- ZrNb2C3 (Immm), neutral N interstitial, 30-atom cell, from the pure elements: r²SCAN E_f 3.05 eV
- LaCo2BP (I4mm), neutral B-on-P antisite, 25-atom cell, from the pure elements: SCAN (remark: doubtful: it includes the strain energy of another functional's geometry) E_f 1.67 eV
- BaPd8Pt4 (C2/m), neutral Pt on the Pd site (Pt_Pd) (14-fold site), vs. pure elements, 26 atoms/cell: HSE (remark: doubtful: it includes the strain energy of another functional's geometry) E_f 0.23 eV
- distorted-rutile NbO2 (I4_1/a), neutral O vacancy defect (Vac_O) (site 3 of 4), 48-atom supercell, O-rich conditions: r²SCAN E_f 6.23 eV
- Ir5PtW2 (Amm2), neutral Pt vacancy defect (Vac_Pt), vs. pure elements, 32 atoms/cell: r2SCAN-L (remark: doubtful: it includes the strain energy of another functional's geometry) E_f 1.44 eV
- Al9CaY2 (R-3m), neutral Y on the Al site (Y_Al) (site 2 of 3), vs. pure elements, 48 atoms/cell: revTPSS (remark: doubtful: it includes the strain energy of another functional's geometry) E_f -0.01 eV
- AlCo2Zr2 (P4/mbm), neutral Co on the Al site (Co_Al), vs. pure elements, 30 atoms/cell: GGA-PBEsol E_f 1.38 eV
- CuH3NCl (I213), neutral N vacancy, 48-atom cell, from the pure elements: HSE (remark: doubtful: it includes the strain energy of another functional's geometry) E_f 5.61 eV
- In2Se4Zn (P-42m), neutral Zn on the In site (Zn_In), vs. pure elements, 28 atoms/cell: r2SCAN+D3(BJ)-ATM E_f 1.17 eV
- Se8VW3 (Pmm2), neutral W vacancy defect (Va_W) (site 3 of 3), vs. pure elements, 24 atoms/cell: GGA-PBEsol (remark: doubtful: it includes the strain energy of another functional's geometry) E_f 4.79 eV
- wurtzite ZnS (P63mc), neutral Zn vacancy, 36-atom cell, S-rich: optB88-vdW (remark: doubtful: it includes the strain energy of another functional's geometry) E_f 2.01 eV
- O3RuTi (R-3), neutral Ti vacancy defect (Vac_Ti), vs. pure elements, 40 atoms/cell: r²SCAN E_f 5.38 eV
- Au6ZnGa (C2/m), neutral Zn vacancy, 32-atom cell, from the pure elements: HSE (remark: doubtful: it includes the strain energy of another functional's geometry) E_f 0.34 eV
- ScSe2Y (P4/mmm), neutral Se on the Sc site (Se_Sc), vs. pure elements, 32 atoms/cell: GGA-PBEsol (remark: doubtful) E_f 1.17 eV
- B4HfTa (P6/mmm), neutral Hf on the Ta site (Hf_Ta), vs. pure elements, 54 atoms/cell: GAM (remark: doubtful: it includes the strain energy of another functional's geometry) E_f -0.72 eV
- Hf4SSe9Ta (P1), neutral Ta on the Hf site (Ta_Hf) (site 3 of 4), vs. pure elements, 30 atoms/cell: rVV10 E_f 1.74 eV
- As3S2Sc6Se (C2/m), neutral Sc vacancy defect (Vac_Sc) (next to 3 As, 2 S and 1 Se), vs. pure elements, 36 atoms/cell: GGA-PBEsol E_f 2.63 eV
- CoCs2FS2 (P-3m1), neutral Co interstitial (Co_i), vs. pure elements, 24 atoms/cell: r2SCAN+rVV10 (remark: doubtful: it includes the strain energy of another functional's geometry) E_f 1.62 eV
- K2TiNbO6 (P4mm), neutral K vacancy (site 1 of 2), 30-atom cell, from the pure elements: HSE (remark: doubtful: it includes the strain energy of another functional's geometry) E_f 4.51 eV
- In4Se3S (Pm), neutral Se vacancy (site 1 of 3), 32-atom cell, from the pure elements: PET-OMat-S+D3(BJ) (machine-learned potential) E_f 2.15 eV
- MoSi4TaTi2 (Pmm2), neutral Mo vacancy defect (Vac_Mo), vs. pure elements, 32 atoms/cell: MS2 (remark: doubtful: it includes the strain energy of another functional's geometry) E_f 2.12 eV
- S3Zr2 (R-3), neutral H interstitial (H_i), 40-atom supercell, Zr-rich conditions: PET-OMat-S (machine-learned potential) E_f 0.48 eV
- ordered HfS0.5Se1.5 (P3m1), neutral Se on the S site (Se_S), vs. pure elements, 24 atoms/cell: rev-vdW-DF2 E_f 0.57 eV
- CuIr2Sc3 (P4/mmm), neutral Sc on the Ir site (Sc_Ir), vs. pure elements, 24 atoms/cell: optB88-vdW (remark: doubtful: it includes the strain energy of another functional's geometry) E_f 3.08 eV
- double perovskite Ca2FeO6Sb, neutral He interstitial (He_i), vs. pure elements, 40 atoms/cell: HSE (remark: not the ground state) E_f 1.80 eV
- Pd5SeSn (P4/mmm), neutral Se vacancy defect (Vac_Se), vs. pure elements, 28 atoms/cell: SevenNet-0 (machine-learned potential) E_f 1.73 eV
- AuCu2Pd6Sn3 (Pmmm), neutral Cu vacancy defect (Vac_Cu), vs. pure elements, 24 atoms/cell: HSE (remark: doubtful: it includes the strain energy of another functional's geometry) E_f 0.54 eV
- ordered Ga0.25Al1.75NP (Cm), neutral P vacancy defect (Vac_P) (site 4 of 4), vs. pure elements, 48 atoms/cell: LDA (remark: doubtful: it includes the strain energy of another functional's geometry) E_f 1.87 eV
- Al3CuTi2 (P3m1), neutral Al vacancy defect (Vac_Al) (site 2 of 3), vs. pure elements, 24 atoms/cell: r²SCAN E_f 1.30 eV
- N4TiW3 (Imm2), neutral N interstitial (N_i), vs. pure elements, 32 atoms/cell: r²SCAN E_f 3.90 eV
- Mg2Cd3S5 (R3m), neutral S vacancy (site 5 of 5), 30-atom cell, from the pure elements: r2SCAN-L (remark: doubtful: it includes the strain energy of another functional's geometry) E_f 3.92 eV
- Pd2AuTe6 (P-31m), neutral H interstitial, 27-atom cell, from the pure elements: HSE (remark: doubtful: it includes the strain energy of another functional's geometry) E_f 0.66 eV